W<sub>2</sub>Mo<sub>4</sub>C<sub>5</sub>Si (space group P3m1) was studied in TASK, where its density of states within about 0.4 eV of the Fermi level equals 0.305 states/eV per atom.